Relaxed structures from a DFT study of Ni(iPr-dad)2 adsorbed on Ni(111)

They can include metastable forms and reference structures, such as a clean host or a free molecule. Learned potentials proposed many of the starting structures, and made any amorphous part.

A slab (C16H32N4Ni101, net moment 62 μB), relaxed in rev-vdW-DF2 with the first 50 atoms held:
153
Lattice="12.3637 0 0 -6.1818 10.7072 0 0 0 27.5" pbc="T T F"
Ni 0 0 6
Ni 2.473 0 6
Ni 4.946 0 6
Ni 7.418 0 6
Ni 9.891 0 6
Ni -1.236 2.141 6
Ni 1.236 2.141 6
Ni 3.709 2.141 6
Ni 6.182 2.141 6
Ni 8.655 2.141 6
Ni -2.473 4.283 6
Ni 0 4.283 6
Ni 2.473 4.283 6
Ni 4.946 4.283 6
Ni 7.418 4.283 6
Ni -3.709 6.424 6
Ni -1.236 6.424 6
Ni 1.236 6.424 6
Ni 3.709 6.424 6
Ni 6.182 6.424 6
Ni -4.946 8.566 6
Ni -2.473 8.566 6
Ni 0 8.566 6
Ni 2.473 8.566 6
Ni 4.946 8.566 6
Ni 0 1.428 8.019
Ni 2.473 1.428 8.019
Ni 4.946 1.428 8.019
Ni 7.418 1.428 8.019
Ni 9.891 1.428 8.019
Ni -1.236 3.569 8.019
Ni 1.236 3.569 8.019
Ni 3.709 3.569 8.019
Ni 6.182 3.569 8.019
Ni 8.655 3.569 8.019
Ni -2.473 5.71 8.019
Ni 0 5.71 8.019
Ni 2.473 5.71 8.019
Ni 4.946 5.71 8.019
Ni 7.418 5.71 8.019
Ni -3.709 7.852 8.019
Ni -1.236 7.852 8.019
Ni 1.236 7.852 8.019
Ni 3.709 7.852 8.019
Ni 6.182 7.852 8.019
Ni -4.946 9.993 8.019
Ni -2.473 9.993 8.019
Ni 0 9.993 8.019
Ni 2.473 9.993 8.019
Ni 4.946 9.993 8.019
Ni 1.236 0.714 10.023
Ni 3.707 0.717 10.017
Ni 6.184 0.725 10.038
Ni 8.65 0.732 10.05
Ni 11.126 0.718 10.018
Ni -0.003 2.858 10.02
Ni 2.477 2.859 10.021
Ni 1.232 5.001 10.019
Ni 3.717 4.996 10.02
Ni 6.196 4.988 10.024
Ni -2.479 7.131 10.034
Ni -0.018 7.131 10.047
Ni 2.466 7.141 10.019
Ni 4.949 7.133 10.019
Ni 7.438 7.122 10.046
Ni -3.712 9.28 10.015
Ni -1.232 9.278 10.014
Ni 1.234 9.299 10.045
Ni 3.703 9.279 10.013
Ni 6.179 9.276 10.02
Ni 4.97 2.846 10.055
Ni 7.429 2.846 10.072
Ni 9.877 2.866 10.099
Ni -1.254 4.991 10.062
Ni 8.669 4.988 10.074
Ni 2.46 0.007 12.028
Ni -1.195 2.116 12.016
Ni 1.248 2.132 12.019
Ni 3.688 2.141 12.012
Ni 0.042 4.273 12.004
Ni 2.48 4.29 12.003
Ni 4.929 4.298 12.013
Ni 7.377 4.305 12.029
Ni 1.238 6.436 12.014
Ni 3.696 6.433 12.021
Ni 6.158 6.432 12.004
Ni -4.957 8.584 12.003
Ni -2.482 8.61 11.99
Ni -0.008 8.572 12.028
Ni 2.465 8.558 12.01
Ni 4.942 8.557 12.005
Ni -6.172 10.703 12.021
Ni -1.279 10.696 11.994
Ni 3.739 10.677 11.983
Ni 7.388 -0.001 12.069
Ni -3.717 6.449 12.136
Ni -1.25 6.455 12.073
Ni 6.15 2.139 12.168
Ni 8.712 2.134 12.205
Ni -2.425 4.234 12.246
C 7.189 1.357 13.814
C -2.593 5.981 13.818
H 7.182 0.255 14.011
H -1.659 6.556 14.037
H 3.453 10.171 13.995
N 8.407 2.057 14.105
H 0.211 3.9 14.072
N -2.555 4.58 14.156
C 6.023 2.03 14.334
C -3.787 6.626 14.308
H 6.229 8.204 14.326
H 5.11 1.45 14.516
Ni 7.959 3.958 14.52
H 3.85 4.568 14.515
H -3.792 7.708 14.473
H 0.126 5.599 14.656
H 10.324 1.722 14.845
H 3.385 2.886 14.845
C -0.107 4.554 14.913
N 7.644 5.842 14.855
N 6.22 3.199 14.959
C 3.199 10.547 15.008
C 9.313 1.362 15.085
C 3.798 3.799 15.305
C -1.57 4.321 15.268
H 5.634 5.991 15.339
H 2.268 10.052 15.325
C 6.37 7.976 15.397
H -1.667 3.261 15.511
C 6.573 6.481 15.641
H 4.006 10.21 15.677
H 0.522 4.275 15.774
H 7.202 8.589 15.782
C 5.169 3.56 15.938
H 5.456 8.289 15.924
H 3.087 4.141 16.074
H 5.485 4.493 16.403
H -1.759 6.204 16.377
C 8.919 1.743 16.518
C -1.928 5.126 16.526
H 8.829 2.831 16.649
H 4.746 1.544 16.7
H 7.946 1.294 16.77
H 9.387 4.982 16.816
C 5.09 2.522 17.068
C 6.844 6.246 17.137
H 9.667 1.361 17.23
H -1.287 4.799 17.359
H 7.082 5.195 17.355
H 6.071 2.388 17.547
H 7.705 6.856 17.453
H 5.972 6.542 17.74
H 4.377 2.863 17.834

A slab (C16H32N4Ni101, net moment 63.6 μB), relaxed in rev-vdW-DF2 with the first 50 atoms held:
153
Lattice="12.3637 0 0 -6.1818 10.7072 0 0 0 27.5" pbc="T T F"
Ni 0 0 6
Ni 2.473 0 6
Ni 4.946 0 6
Ni 7.418 0 6
Ni 9.891 0 6
Ni -1.236 2.141 6
Ni 1.236 2.141 6
Ni 3.709 2.141 6
Ni 6.182 2.141 6
Ni 8.655 2.141 6
Ni -2.473 4.283 6
Ni 0 4.283 6
Ni 2.473 4.283 6
Ni 4.946 4.283 6
Ni 7.418 4.283 6
Ni -3.709 6.424 6
Ni -1.236 6.424 6
Ni 1.236 6.424 6
Ni 3.709 6.424 6
Ni 6.182 6.424 6
Ni -4.946 8.566 6
Ni -2.473 8.566 6
Ni 0 8.566 6
Ni 2.473 8.566 6
Ni 4.946 8.566 6
Ni 0 1.428 8.019
Ni 2.473 1.428 8.019
Ni 4.946 1.428 8.019
Ni 7.418 1.428 8.019
Ni 9.891 1.428 8.019
Ni -1.236 3.569 8.019
Ni 1.236 3.569 8.019
Ni 3.709 3.569 8.019
Ni 6.182 3.569 8.019
Ni 8.655 3.569 8.019
Ni -2.473 5.71 8.019
Ni 0 5.71 8.019
Ni 2.473 5.71 8.019
Ni 4.946 5.71 8.019
Ni 7.418 5.71 8.019
Ni -3.709 7.852 8.019
Ni -1.236 7.852 8.019
Ni 1.236 7.852 8.019
Ni 3.709 7.852 8.019
Ni 6.182 7.852 8.019
Ni -4.946 9.993 8.019
Ni -2.473 9.993 8.019
Ni 0 9.993 8.019
Ni 2.473 9.993 8.019
Ni 4.946 9.993 8.019
Ni 3.706 0.716 10.007
Ni 6.189 0.716 10.005
Ni 8.663 0.737 10.05
Ni -0.015 2.849 10.04
Ni 7.442 2.849 10.047
Ni 2.469 2.857 10.007
Ni 4.952 2.862 10.008
Ni -1.26 4.982 10.048
Ni 1.227 4.994 10.021
Ni 3.711 5.001 10.014
Ni 6.194 5 10.024
Ni -2.478 7.132 10.017
Ni -0.003 7.132 10.025
Ni 2.474 7.14 10.019
Ni 4.945 7.146 10.025
Ni -3.721 9.273 10.034
Ni -1.237 9.275 10.013
Ni 1.239 9.283 10.021
Ni 3.719 9.286 10.03
Ni 1.22 0.701 10.051
Ni 11.156 0.722 10.111
Ni 9.895 2.841 10.116
Ni 8.671 4.986 10.053
Ni 7.415 7.16 10.056
Ni 6.172 9.291 10.064
Ni 2.525 0.022 11.992
Ni 1.288 2.149 11.988
Ni 6.128 2.14 11.982
Ni 3.713 2.159 11.992
Ni 0.02 4.321 11.998
Ni 2.479 4.289 12.004
Ni 4.928 4.287 12.012
Ni 7.387 4.311 12.009
Ni -1.239 6.447 12.018
Ni 1.228 6.431 12.021
Ni 3.679 6.399 12.016
Ni 6.162 6.407 12.01
Ni -3.712 6.451 12.018
Ni 2.437 8.55 12.009
Ni -2.463 8.556 12.001
Ni -0.014 8.561 12.022
Ni -1.232 10.695 11.98
Ni 1.213 10.684 12.002
Ni 3.675 10.684 11.99
Ni 4.878 8.51 12.097
Ni -4.953 8.592 12.125
Ni -1.116 2.141 12.205
Ni 8.544 2.132 12.239
Ni -2.475 4.291 12.202
Ni -6.143 10.689 12.281
N 6.697 9.476 13.772
C 5.584 8.597 13.942
H -2.982 10.254 13.923
Ni 9.957 1.074 14.061
N -1.118 2.581 14.101
N 8.532 2.574 14.139
H 1.572 3.465 14.14
C -1.755 3.838 14.083
C 9.183 3.83 14.087
H 5.699 1.705 14.155
H 5.89 7.577 14.263
H 6.254 4.183 14.443
H 6.953 0.484 14.481
H -1.228 4.702 14.504
H 8.663 4.709 14.475
C 4.331 8.915 14.604
H 1.258 9.018 14.56
C -3.586 10.411 14.847
H 2.245 0.745 14.857
H 0.359 1.427 14.938
C 6.462 1.378 14.892
H -4.28 8.391 14.921
C -4.721 9.411 14.942
N 3.76 10.057 14.948
H 3.847 7.989 14.954
C -0.066 2.419 15.143
C 1.061 3.448 15.121
C 7.444 2.502 15.17
H 0.711 4.469 15.339
C 6.661 3.801 15.398
C 1.598 8.881 15.601
H 1.941 7.84 15.701
H -2.886 10.267 15.686
H 5.925 1.097 15.813
H 1.811 3.183 15.884
H 7.252 4.595 15.876
C 2.68 9.896 15.978
H 8.39 0.176 16.056
H 7.981 2.274 16.115
H 5.807 3.583 16.058
H 0.73 9.007 16.266
C -5.454 9.569 16.28
H -6.015 10.513 16.32
C -0.736 2.406 16.525
H 6.204 8.748 16.462
H 10.828 1.651 16.566
H -1.175 3.39 16.754
H -4.717 9.566 17.097
H 0.005 2.174 17.306
H 3.77 8.584 17.34
C 3.293 9.577 17.345
H 4.053 10.32 17.626
H 2.508 9.573 18.116
